Calculated properties

Calculations on Ag2MgGeS4 (I-4) with r²SCAN yield an electrons per atom (filled shells, Ag 4d) of 9.8, a band centre from the valence band top (filled shells, Ag 4d) of -2.77 eV, an electrons per atom (filled shells, Ge 4s) of 1.2, a band centre from the valence band top (filled shells, Ge 4s) of -10.36 eV, an electrons per atom (filled shells, Ge 4p) of 2.2 and an electrons per atom (filled shells, S 3p) of 4.9.

With r²SCAN, we obtain for Ca2NiPd3Ga4 (No. 115) an electrons per atom (filled shells, Ga 4p) of 2.4 and a band centre from the Fermi level (filled shells, Ga 4p) of -2.92 eV.

Calculations on Na3P4 (No. 167) with r²SCAN yield an electrons per atom (filled shells, P 3p) of 3.8 and a band centre from the valence band top (filled shells, P 3p) of -3.10 eV.

Calculations on La2W3Si4 (P21/c) with r²SCAN yield an electrons per atom (filled shells, La 5d) of 2.6, a band centre from the Fermi level (filled shells, La 5d) of -3.15 eV, an electrons per atom (filled shells, La 4f) of 0.2, a band centre from the Fermi level (filled shells, La 4f) of -2.01 eV, an electrons per atom (filled shells, W 5d) of 5.1 and a band centre from the Fermi level (filled shells, W 5d) of -2.56 eV.

With r²SCAN, we obtain for RbRa2BiO5 (No. 71) an electrons per atom (filled shells, O 2p) of 5.2 and a band centre from the valence band top (filled shells, O 2p) of -1.22 eV.

Calculations on YSc5Ru4 (No. 123) with r²SCAN yield an electrons per atom (filled shells, Y 4d) of 2.2, a band centre from the Fermi level (filled shells, Y 4d) of -1.00 eV, an electrons per atom (filled shells, Sc 3d) of 1.8, a band centre from the Fermi level (filled shells, Sc 3d) of -1.76 eV, an electrons per atom (filled shells, Ru 4d) of 7.6 and a band centre from the Fermi level (filled shells, Ru 4d) of -1.78 eV.

With r2SCAN+rVV10, we obtain for CrTaSe5 (P21/m) an electrons per atom (filled shells, Cr 3d) of 4.8, a band centre from the Fermi level (filled shells, Cr 3d) of -2.14 eV, an electrons per atom (filled shells, Ta 5d) of 3.8, an electrons per atom (filled shells, Se 4p) of 4.3 and a band centre from the Fermi level (filled shells, Se 4p) of -3.52 eV.

Calculations on Ba3Pd4Ge2 (No. 12) with r²SCAN yield an electrons per atom (filled shells, Ba 5p) of 6.0, a band centre from the Fermi level (filled shells, Ba 5p) of -13.95 eV, an electrons per atom (filled shells, Pd 4d) of 9.5, a band centre from the Fermi level (filled shells, Pd 4d) of -3.00 eV, an electrons per atom (filled shells, Ge 4s) of 1.6 and a band centre from the Fermi level (filled shells, Ge 4s) of -8.51 eV.

Calculations on SrCoGa (No. 129) with r2SCAN+rVV10 yield an electrons per atom (filled shells, Co 3d) of 7.8, a band centre from the Fermi level (filled shells, Co 3d) of -2.19 eV, an electrons per atom (filled shells, Ga 4s) of 1.5, a band centre from the Fermi level (filled shells, Ga 4s) of -6.50 eV, an electrons per atom (filled shells, Ga 4p) of 2.9 and a band centre from the Fermi level (filled shells, Ga 4p) of -2.17 eV.

With r2SCAN+rVV10, we obtain for Y6VBi2 (No. 189) an electrons per atom (filled shells, Bi 6p) of 3.9 and a band centre from the Fermi level (filled shells, Bi 6p) of -2.98 eV.

With r²SCAN, we obtain for Ca2MgIr2In3 (No. 8) an electrons per atom (filled shells, Ir 5d) of 8.5, a band centre from the Fermi level (filled shells, Ir 5d) of -2.11 eV, an electrons per atom (filled shells, In 5s) of 1.3, a band centre from the Fermi level (filled shells, In 5s) of -5.74 eV, an electrons per atom (filled shells, In 5p) of 2.4 and a band centre from the Fermi level (filled shells, In 5p) of -2.76 eV.

Calculations on TlScGeBr6 (No. 149) with r2SCAN+rVV10 yield an electrons per atom (filled shells, Ge 4p) of 1.6, an electrons per atom (filled shells, Br 4p) of 5.3 and a band centre from the valence band top (filled shells, Br 4p) of -2.27 eV.